Computed values

reduced-density amorphous InGaZnO4 (ρ = 5.24 g cm⁻³), O atom (neighbours In at 2.13 Å (which has 5 O), In at 2.15 Å (6 O), In at 2.16 Å (6 O)), no defects, quench #2 / r2SCAN ΔSCF (remark: not checked against measurements; a learned potential made the glass) / ΔBE(O 1s) relative to the O mean in the defect-free film -0.62 eV